First-principles data

With r2SCAN on r2SCAN+rVV10 geometries, we obtain for a surface Cu atom (bonded to H and 8 Cu; level with the adsorbate-free surface's top heavy atom; one of 4 alike) beside reacted trisilylamine (split into H8NSi3 (on Cu) and H (on Cu)) on pristine copper (100) substrate (at a coverage of 0.99/nm²) (remark: other products may be lower) a Bader charge of Cu (ground state) of 0.05 e, a Bader charge of Cu (with the core hole, counting its charge) of 0.52 e and a range of the initial-state Cu 2p3/2 shifts over the like atoms (highest less lowest) of 0.20 eV.